DFT results

PW91 predicts that a neutral H interstitial in Hf5Si3 in P63/mcm (32-atom cell) has a density of electronic states g(E) within roughly 0.4 eV on either side of the Fermi level of 0.523 states/eV per atom.